Calculated properties

With HSE06, we obtain for interstitial H near the SiO2/GaN interfaces on both polar faces (4.8 Å into the GaN from interface 2, the N face, (000-1), of GaN against SiO2, bonded to 1 N at charge +1, bonded to 3 Ga at charge -1, Fermi level at the VBM of GaN, against H2 molecules) (remark: one site in one model; not checked against measurements) a formation energy (charge +1) of -0.83 eV, a formation energy (charge 0) of 2.97 eV and a formation energy (charge -1) of 4.82 eV.